r²SCAN+D3(BJ) run on LaCu7O12 [Im-3], neutral missing Cu atom (VCu) (6-fold site), 40-atom host supercell finished: density of states within about 0.4 eV of the Fermi level = 0.400 states/eV per atom
HSEsol run on LaCoZn [P31m], neutral Ar in an interstitial position (Ar_i), 27-atom host supercell finished: density of states within about 0.4 eV of the Fermi level = 0.485 states/eV per atom